Simulation summary

layered alpha-AlLiO$_2$, +1.6% biaxial strain in the (11-20) plane, other dimensions held by DFT (r2SCAN) (remark: doubtful) → hole mass (harmonic mean over directions) 1.737 m_e
As$_4$BrKO$_6$ in P6/mmm by DFT-PBEsol → hole mass (harmonic mean over directions) 1.015 m_e
ClLaO in P4/nmm, at 1.5 GPa by PBEsol+D3 (remark: doubtful) → hole mass (harmonic mean over directions) 1.440 m_e
Al2PSb in P-4m2, +1.5% uniaxial strain along [001], other dimensions held by DFT-PBEsol → hole mass (harmonic mean over directions) 0.227 m_e, energy relative to the unstrained cell 1.706 meV/atom, uniaxial stress, positive in tension 1.488 GPa
ringwoodite (Mg$_2$O$_4$Si), +2.4% uniaxial strain along [001], other dimensions held by WC (remark: doubtful) → hole mass (harmonic mean over directions) 3.617 m_e
AgAlTe2 in I-42d by DFT-PBEsol → hole mass (harmonic mean over directions) 0.227 m_e, shear modulus (Hill average) 17.58 GPa, Young's modulus (Hill average) 47.21 GPa, elastic constant C11 66.19 GPa, elastic constant C12 42.24 GPa, elastic constant C13 42.94 GPa
antifluorite Li$_2$Se by GLLB-SC → hole mass (harmonic mean over directions) 0.667 m_e
B3 BeTe, -0.5% uniaxial strain along [111] by DFT-PBEsol → hole mass (harmonic mean over directions) 0.277 m_e, shear modulus (Hill average) 41.51 GPa, Young's modulus (Hill average) 101.8 GPa, energy relative to the unstrained cell 0.250 meV/atom, uniaxial stress, positive in tension -0.593 GPa